compound, symmetry, method, result
SrCN₂, I4/mcm, r²SCAN, ω_max(Γ) without LO-TO splitting 2024 cm^-1; phonon frequency ω of the strongest Raman-active mode with 120 < ω < 400 cm⁻¹ 233 cm^-1; absolute Raman efficiency of the dominant line in the 120–400 cm⁻¹ window 349.2 10⁻⁹ per cm and steradian; combined scattering efficiency of all Raman peaks from 120 to 400 cm⁻¹ (longitudinal optical phonons omitted) 610.2 10⁻⁹ per cm and steradian; peak area of the strongest Raman mode in the 120–400 cm⁻¹ region normalized to the area of the entire spectrum 44 %
CaReCN, P6₃mc, PBE, calculated density 9.07 g cm⁻³; E_hull (compound itself excluded from the hull) 280 meV per atom; atomization energy per atom 5.92 eV per atom; total density of states (TDOS) at E_F 0.07 per eV per atom